At the r2SCAN level, NbSeF2 (Cmmm) shows an E_form of -2.38 eV atom⁻¹.

According to r2SCAN, Sc2Mg3Co3 (P-3m1) has an E_form of -0.13 eV atom⁻¹.

At the r2SCAN level, NaMg4 (P21/m) shows an E_form of 0.02 eV atom⁻¹.

At the r2SCAN+U+rVV10 level, CoHfSnO6 (P-1) shows an E_form of -2.18 eV atom⁻¹.